Computed values

Q: What does HSE06 give for AlIn3S2Se4 [Cm]?
A: The mean distance from the In site to its 4 nearest neighbours is 2.581 Å.

Task: estimate the HSE06 result for monoclinic In3AlP3Sb [Cm].
Answer: mean distance from the In site to its 4 nearest neighbours 2.629 Å

Q: What does r2SCAN+D3(BJ) give for In4O4I3Br [Cm]?
A: The mean distance from the In site to its 4 nearest neighbours is 2.178 Å.

Task: estimate the r2SCAN result for monoclinic MgGaInSe2Te2 [C2].
Answer: mean distance from the In site to its 4 nearest neighbours 2.706 Å